DFT results

| Crystal | Symmetry | Theory | Site-resolved magnetic moment (Rh) [μB] | Site-resolved magnetic moment (Cl) [μB] |
|---|---|---|---|---|
| NaLiRhCl6 | P-31c | r²SCAN | 0.48 | 0.06 |